First-principles data

Formula & Symmetry & Theory & Result \\
\hline
PaO2(IO3) & Pna21 & r2SCAN & heat of formation -2.03 eV per atom \\
NiTl$_{2}$Se$_{2}$ & #55 & r2SCAN+rVV10 & energy width of the hyperbolic regime 0.00 eV; chroma 4; CIE L* 69; a* (+ red, − green) 0.00; b* color value (+ yellow, − blue) -4; solar absorptance of a flat surface 54 % \\
LiCu$_{5}$BeBF$_{16}$ & #2 & HSE06 & calculated lowest direct bandgap 4.65 eV \\
Al$_{3}$AuMg$_{2}$ & #166 & r2SCAN, for the best-conducting or the mean polarisation & lowest plasmon excitation energy (polarization-averaged or polarized along the best-conducting direction) 14.42 eV \\